[r²SCAN+rVV10] In(101)/SrMoO4(001) (scheelite type) interface: film–substrate separation = 2.73 Å
[r²SCAN+rVV10] Tl(0001) on LaPO4(001) (monazite structure): film–substrate separation = 2.29 Å
[r²SCAN+rVV10] Rh(001)/Mg-terminated KMgF3(001) (cubic perovskite type) interface: film–substrate separation = 2.51 Å
[r²SCAN+rVV10] Tl(0001)/LaGaO3(120) (orthorhombic perovskite type) interface: film–substrate separation = 2.17 Å